Calculated properties

Y$_4$ZrRu$_2$N (space group C2/c), (311) surface by DFT-r2SCAN -> surface energy 1.4 J/m2
Sc2SbBr2 (space group P-3m1) by DFT-PBEsol -> shear modulus 10 GPa, Young's modulus 26 GPa
Sr$_3$Ga$_3$N$_5$ (space group P$\bar{1}$) by DFT-HSE06 -> volume 15 Å³/atom
TaNbC (space group P3m1) by DFT-r2SCAN -> density 11.33 g/cm³, energy above competing phases 3 meV/atom, cohesive energy 7.98 eV/atom, states at Fermi level 0.23 per eV per atom
HfNbB$_4$ (space group P6/mmm) by DFT-r2SCAN -> volume 10 Å³/atom
ordered Mg$_{0.2}$Cd$_{0.8}$S (space group I$\bar{4}$) by r2SCAN+rVV10 -> density 4.31 g/cm³, energy above competing phases 13 meV/atom, cohesive energy 3.20 eV/atom
LiLuMo3O8 (space group P63mc), (0001) surface by DFT-r2SCAN (remark: may be polar) -> surface energy 1.6 J/m2
Zr4C3 (space group C2/m) by DFT-PBEsol -> calculated band gap 0.0 eV
CuHfO$_3$ (space group P2$_1$/c) by r2SCAN+U -> density 8.85 g/cm³, energy above competing phases 122 meV/atom
Bi$_2$GaAsTe$_6$ (space group P3m1) by r2SCAN+rVV10 (remark: without spin-orbit coupling) -> calculated band gap 0.4 eV
K$_2$C$_8$Br (space group R$\bar{3}$m) by r2SCAN, for the best-conducting or the mean polarisation -> energy of the lowest plasmon for the best-conducting or the mean polarisation 2.16 eV
Ca$_6$CBi$_2$O (space group Fm$\bar{3}$m) by DFT-r2SCAN -> net moment 0.0 μB/atom
La8YCd (space group P4/m) by DFT-r2SCAN -> calculated band gap 0.0 eV
Ca2Ti3O8 (space group C2/m) by r2SCAN+rVV10 -> net moment 0.0 μB/atom
NbTeCl3OF4 (space group Cm) by r2SCAN+rVV10 -> energy of formation -2.2 eV/atom
CaAu2O6 (space group P-31m) by DFT-r2SCAN -> energy of formation -0.7 eV/atom
4H-carborundum by Meep, on r2SCAN with the gap of HSE06 -> efficiency of a flat lens's zone at 532 nm 65 %
Cu$_3$Ta$_4$O$_{12}$ (space group Im$\bar{3}$) by r2SCAN+U (remark: the magnetic order is undecided) -> net moment 0.1 μB/atom
CuW$_2$O$_6$ (space group R32) by DFT-r2SCAN -> shear modulus 93 GPa, Young's modulus 239 GPa
BiGaO$_3$ (space group Pc) by DD-r2SCANH with spin-orbit coupling -> excess of the least direct gap over the band gap by DD-r2SCANH 0.59 eV
IrTe2 (space group P-3m1) by DFT-r2SCAN -> root-mean-square Fermi velocity 6.45 10⁵ m/s
D03 FeCo$_3$, (100) surface by DFT-r2SCAN -> surface energy 2.7 J/m2
kyawthuite (bismuth antimonate) (space group C2/c) by r2SCAN+rVV10 with the gap of HSE06, with independent particles -> highest principal long-wave refractive index 2.19, energy of the single oscillator that stands for its dispersion 8.6 eV
GaSbTe (space group R$\bar{3}$m) by HSE06+D3 -> calculated band gap 0.0 eV